Calculated properties

Formula & Space group & Case & Functional & Remark & Result \\
\hline
decomposition CH₃NH₂* → CH₃NH* + H* over MnP-structured RhSi (011), Si termination, axes b < a < c & - & - & optB88-vdW//rev-vdW-DF2 & the same calculation in rev-vdW-DF2 missed its lab check & reaction barrier measured from the adsorbed reactant 0.85 eV; transition-state energy relative to the gas-phase reactant -0.59 eV \\
rearranged form of bare β-Si3N4(0001), after replacing 2 N by 3 O at 2.7 places per nm² & - & reaction 2 N(surface) + 3 H2O(g) → 3 O(surface) + 2 NH3(g), periodic surface cell, 1.50 nm² in area & RPBE//r2SCAN+rVV10 & not checked against measurements; a rebuilt layer, which a real surface needn't reach; its edge-sharing tetrahedra may be unusually reactive & cumulative average reaction energy up to this coverage, starting from zero -4.73 eV; mean reaction energy between 2.0 nm⁻² and this coverage -3.83 eV \\
periodic bulk crystal of In₂O₃ & Ia-3 & etch reaction 1/2 In2O3(s) + 3 HCl(g) + PEt3(g) → InCl3(PEt3)(g) + 1.5 H2O(g) & r2SCAN+rVV10 & the last uptake includes an O atom's return to its site & overall ΔE per removed atom -1.82 eV \\
gaseous GeFI2 & - & name: fluorodiiodogermyl radical & ωB97M-V//ωB97X-D3(BJ) & - & I(5p) character of the attached electron's orbital at the anion's equilibrium geometry 55 %; Ge(4s) character of the attached electron's orbital at the anion's equilibrium geometry 19 %; Ge(4p) character of the attached electron's orbital at the anion's equilibrium geometry 19 %; F(2p) character of the attached electron's orbital at the anion's equilibrium geometry 5 %; root-mean-square (RMS) radius of the orbital occupied by the extra electron in the geometry-optimized anion 2.4 Å \\
a-InGaZnO₄ at a low density of 5.24 g/cm³ & - & Zn atom (bonded to 4 O; 3.77 Å from the defect) at an O vacancy holding one H (charge +1; as H on metal; the missing O was bonded to 1 Ga and 2 Zn; nearest metals Ga at 1.9 Å, Zn at 2.1 Å, Zn at 2.2 Å, Zn at 3.0 Å and Ga at 3.0 Å) & r2SCAN & not checked against measurements; a learned potential made the glass; includes a lasting rearrangement of the glass; without the cell's charged background, about 0.2 eV higher per unit of positive charge; with the core hole its sign may differ & initial-state Zn 1s core-level shift (CLS) from the mean Zn binding energy in the defect-free film 0.35 eV; initial-state Zn 1s core-level binding energy shift relative to the same atom in the defect-free structure 0.22 eV \\
the reaction cyclo[CCCHCHCH]* → CCHCHCHC* on Mo(110) precovered with 10.7 O per nm² & - & 1.12 nm² cell & optB88-vdW//rev-vdW-DF2 & not checked against measurements; the layer rearranges into a higher form than its reference, and a lower one may exist; the layer has a lower arrangement that the search missed & reaction energy relative to isolated adsorbed species, without coadsorbate interactions -0.24 eV \\
gaseous TiCpMe2 & - & name: (cyclopentadienyl)dimethyltitanium & r2SCAN-D4//ωB97X-D3(BJ) & not checked against measurements & IP_vert 6.69 eV; adiabatic IE 6.45 eV; vertical first electron affinity 0.31 eV; adiabatic EA 0.59 eV; negative-ion vertical detachment energy 0.81 eV \\
Al₃Sc & Pm3̄m & aluminum-site molybdenum & PBEsol on r2SCAN geometries & not checked against measurements & heat of solution of molybdenum (references: bulk Mo and bulk Al) 0.92 eV \\
amorphous SiO2 with 4.1 Si-CH3 per nm² & - & MoCl5 adsorbed, 1.45 nm² cell & transition-state theory on optB88-vdW//r2SCAN+rVV10 & not checked against measurements; one patch of a glass that a learned potential made; the slab may have a lower form & Arrhenius E_des for intact molecular desorption at 250 °C 0.59 eV; log10[k_des,mol (s⁻¹)] at 150 °C 9.6; log10[k_des,mol (s⁻¹)] at 250 °C 11.0; log10[k_des,mol (s⁻¹)] at 350 °C 11.9; log10[k_des,mol (s⁻¹)] at 450 °C 12.5 \\
step from cyclo[CCHCHCHCHCH]* and O* (initial state) to cyclo[CCHCHCCHCH]* and OH* (final state) on the W(110) facet & - & - & RPBE//rev-vdW-DF2 & not checked against measurements & reaction energy relative to isolated adsorbed species, without coadsorbate interactions 1.25 eV \\
amorphous HfO₂ with 6.7 OH/nm² & - & reaction PCl3 → PCl2* + Cl*, 1.19 nm² of surface per supercell & optB88-vdW//r2SCAN+rVV10 & r2SCAN+rVV10 missed its lab check on barriers; an unconfirmed saddle; one patch of a glass that a learned potential made; other bonds change too & activation energy E_a referenced to the adsorbed state 0.39 eV; ΔE_TS (vs. separated reactants) -0.49 eV \\
charge-compensated Sr-doped tetragonal HfO₂ (P42/nmc) with Sr on 6.25% of cation sites and vacancies on 3.12% of O sites & - & epitaxially strained to the (111) plane of the polar phase at -2% biaxial strain, in its own lowest-energy orientation, single Hf₃₀Sr₂O₆₂ SQS & LDA & the same calculation in r2SCAN+rVV10 missed its lab check; the tetragonal cell is distorted, and is tetragonal only on average & ε_r^S (static, mean) 26.6; out-of-plane static dielectric constant (constant strain, fourfold axis ~55° from the surface normal) 28.3; smallest principal value of ε_r^S (static) 23.7; intermediate principal clamped static permittivity ε^S 27.1; ε_max^S (static, largest principal value) 28.8 \\
baddeleyite (ZrO₂) & - & missing oxygen atom, charge -1, spin 1/2, on the O site with 4 Zr at a mean 2.21 Å, about C1 symmetry, nucleus: Zr with 6 O at 2.03 to 2.32 Å, 3.31 Å from the atom with the most spin & HSE06 & - & net unpaired spin inside the atomic Voronoi polyhedron 0.084 electrons; s-orbital spin population in the atom's PAW sphere 0.005 electrons; d-projected spin magnetization within the atom's PAW sphere 0.051 electrons \\
Na interstitial in a-Ta₂O₅ & - & total charge +1, sample mean over the set of cells & r2SCAN & not checked against measurements; a learned potential made the glass & migration barrier over 10 Å from the lowest-energy site 1.52 eV \\
gas-phase dissociative ionization e⁻ + BMe2(OH) → BMe(OH)⁺ + CH3 + 2 e⁻ & - & - & PBE0-D3(BJ)//ωB97X-D3(BJ) & not checked against measurements & minimum energy thermochemically required for the reaction at 0 K 10.54 eV \\
CH₃CH₂OH/Ru(0001) with 1.9 EtCp nm⁻² preadsorbed & - & slab area 1.59 × 10⁻¹⁴ cm² per cell & rev-vdW-DF2 & - & longest intra-adsorbate C-H bond length 1.11 Å; intra-adsorbate C–C bond length 1.51 Å; carbon–oxygen bond length in the adsorbate 1.45 Å; oxygen–hydrogen bond length in the adsorbate 0.99 Å \\